Simulation summary

Crystal & Space group & System & Theory & Result & observed \\
\hline
tetragonal AgMn$_{2}$AlTe$_{4}$ & I-4 & (100) facet & r2SCAN+rVV10 & E$_{surf}$ 0.77 J/m² & - \\
monoclinic Al$_{4}$SiC$_{2}$ & Pm & - & r2SCAN & net magnetic moment μ 0.00 μ_B/atom & - \\
monoclinic thallium gallium selenide & Cc & - & DD-r2SCANH with spin-orbit coupling & smallest vertical gap relative to the band gap E$_{g}$, both from DD-r2SCANH 0.08 eV & - \\
orthorhombic Ho$_{2}$CrO$_{5}$ & Pnma & - & r2SCAN+U & formation energy from the elements -3.32 eV/atom & - \\
orthorhombic VWSi$_{2}$ & Pmn2$_{1}$ & - & PBEsol & cell volume per atom 13.3 A^3/atom & - \\
orthorhombic LaTiSbS$_{6}$ & Cmc2$_{1}$ & - & r2SCAN+rVV10 & cell volume per atom 22.2 A^3/atom & - \\
antiperovskite Mn3CuN & Pm-3m & (210) surface & r2SCAN & E$_{surf}$ 1.81 J/m² & - \\
tetragonal cobalt monoselenide & P4/nmm & - & r2SCAN+rVV10 & net magnetic moment μ 0.00 μ_B/atom & - \\
tetragonal BiGa$_{2}$O$_{5}$ & P4/nmm & - & r2SCAN+rVV10 & formation energy from the elements -1.50 eV/atom & - \\
triclinic Ni$_{2}$InAlO$_{5}$ & P-1 & - & r2SCAN+U & largest site-resolved magnetic moment 1.71 Bohr magnetons; magnetic polarization J 0.00 T; energetic preference for ferromagnetism over the lowest-lying alternative ordering -65 meV per magnetic atom & - \\
Pd3Si & I4/mcm & - & r2SCAN & ρ$_{calc}$ 10.09 g/cc; energy relative to competing phases 83 meV per atom; cohesive energy 4.77 eV/atom; total DOS at the Fermi energy 0.16 per eV per atom & Pd3Si (Fe3C type, Pnma): density = 10.12 g/cm³ \\
tetragonal Cu$_{4}$WSe$_{5}$ & I4/mmm & - & r2SCAN+rVV10 & cell volume per atom 18.8 A^3/atom & - \\